First-principles data

GaAl2As2P (Cm), +2.4% uniaxial strain along [100] by PBE → hole effective mass (harmonic mean over directions) 0.212 m₀, E<sub>strained</sub> − E<sub>unstrained</sub> 4.978 meV per atom, tension-positive uniaxial stress 2.925 GPa
ZrTiCl<sub>8</sub> (P2), +1% biaxial strain in the (001) plane by LDA (remark: doubtful) → hole effective mass (harmonic mean over directions) 1.817 m₀
HfZr2SiO8 (Pmmm), at 7.5 GPa by PBE → hole effective mass (harmonic mean over directions) 2.450 m₀
Cd<sub>2</sub>ZnSeTe<sub>2</sub> (Imm2), +3% biaxial strain in the (100) plane, other dimensions held by LDA (remark: doubtful: the gap is so narrow that the bands may be inverted) → hole effective mass (harmonic mean over directions) 0.073 m₀